orthorhombic NiY₂BaO₅ (#71), temperature: 300, mass of: Ba, mass: 34.0
functional: Boltzmann equation in r²SCAN, with Ba's mass set to 34
mean relative phonon linewidth at 300 K (BTE, r2SCAN, one element's mass changed): 4.31 %
wave-like tunneling fraction of the lattice thermal conductivity at 300 K from the Boltzmann transport equation in r2SCAN with the mass of one element altered: 14.12 %
relative weight of four-phonon processes in the scattering of heat-conducting phonons at 300 K after changing the mass of one atomic species (r2SCAN Boltzmann transport): 11.4 %
κ-weighted median phonon MFP at 300 K with mass substitution on one element (Boltzmann transport, r2SCAN meta-GGA): 12.1 nm

orthorhombic GaNb₃N (#63), temperature: 300, mass of: N, mass: 70.0
functional: Boltzmann equation in r²SCAN, with N's mass set to 70
mean relative phonon linewidth at 300 K (BTE, r2SCAN, one element's mass changed): 0.47 %
wave-like tunneling fraction of the lattice thermal conductivity at 300 K from the Boltzmann transport equation in r2SCAN with the mass of one element altered: 1.25 %
relative weight of four-phonon processes in the scattering of heat-conducting phonons at 300 K after changing the mass of one atomic species (r2SCAN Boltzmann transport): 4.7 %
κ-weighted median phonon MFP at 300 K with mass substitution on one element (Boltzmann transport, r2SCAN meta-GGA): 36.7 nm

rhombohedral Sc₂GeTe (#166), temperature: 300, mass of: Te, mass: 54.0
functional: Boltzmann equation in r²SCAN, with Te's mass set to 54
mean relative phonon linewidth at 300 K (BTE, r2SCAN, one element's mass changed): 0.59 %
wave-like tunneling fraction of the lattice thermal conductivity at 300 K from the Boltzmann transport equation in r2SCAN with the mass of one element altered: 0.83 %
relative weight of four-phonon processes in the scattering of heat-conducting phonons at 300 K after changing the mass of one atomic species (r2SCAN Boltzmann transport): 12.5 %
κ-weighted median phonon MFP at 300 K with mass substitution on one element (Boltzmann transport, r2SCAN meta-GGA): 26.7 nm

rock-salt MnO, temperature: 300, mass of: O, mass: 127.6
functional: Boltzmann equation in r²SCAN+rVV10, with O's mass set to 127.6
mean relative phonon linewidth at 300 K (BTE, r2SCAN, one element's mass changed): 4.25 %
wave-like tunneling fraction of the lattice thermal conductivity at 300 K from the Boltzmann transport equation in r2SCAN with the mass of one element altered: 3.47 %
relative weight of four-phonon processes in the scattering of heat-conducting phonons at 300 K after changing the mass of one atomic species (r2SCAN Boltzmann transport): 19.3 %
κ-weighted median phonon MFP at 300 K with mass substitution on one element (Boltzmann transport, r2SCAN meta-GGA): 12.8 nm